At the DFT (r2SCAN) level, Pt2HfO6 (P-31m) shows a high-frequency dielectric constant ε∞ (r2SCAN) of 7.00.

At the DFT (r2SCAN) level, tricalcium dinitride (P-3m1) shows a high-frequency dielectric constant ε∞ (r2SCAN) of 5.58.

At the DFT (r2SCAN) level, NaCuS (P4/nmm) shows a high-frequency dielectric constant ε∞ (r2SCAN) of 6.05.

At the DFT (r2SCAN) level, TlBaLuF6 (P-6) shows a high-frequency dielectric constant ε∞ (r2SCAN) of 2.93.

At the DFT (r2SCAN) level, Cs2AsF5 (I4mm) shows a high-frequency dielectric constant ε∞ (r2SCAN) of 2.17.

According to DFT (r2SCAN), Ba2NCl (R-3m) has a high-frequency dielectric constant ε∞ (r2SCAN) of 4.73.

At the DFT (r2SCAN) level, dilithium carbonate (P3_121) shows a high-frequency dielectric constant ε∞ (r2SCAN) of 2.33.

According to DFT (r2SCAN), LiAgI2 (I4_1/amd) has a high-frequency dielectric constant ε∞ (r2SCAN) of 5.03.

According to DFT (r2SCAN), Ag7ZrF15 (Cm) has a high-frequency dielectric constant ε∞ (r2SCAN) of 5.57.

According to DFT (r2SCAN), TlCl (Pm-3m) has a high-frequency dielectric constant ε∞ (r2SCAN) of 4.93. In the lab, it shows an electronic permittivity of 5 (square of refractive index, labelled sodium D line).

At the DFT (r2SCAN) level, bismuth orthotantalate (Cmc2_1) shows a high-frequency dielectric constant ε∞ (r2SCAN) of 5.48.

According to DFT (r2SCAN), CsTlPdF6 (F-43m) has a high-frequency dielectric constant ε∞ (r2SCAN) of 2.67.

According to DFT (r2SCAN), caesium beryllium phosphate (F-43m) has a high-frequency dielectric constant ε∞ (r2SCAN) of 2.61.

At the DFT (r2SCAN) level, Cs2LuAlO4 (I-4) shows a high-frequency dielectric constant ε∞ (r2SCAN) of 3.10.

At the DFT (r2SCAN) level, Na4Cu6O5 (P-62c) shows a high-frequency dielectric constant ε∞ (r2SCAN) of 5.49.

At the DFT (r2SCAN) level, Be2B2O5 (Ima2) shows a high-frequency dielectric constant ε∞ (r2SCAN) of 2.75.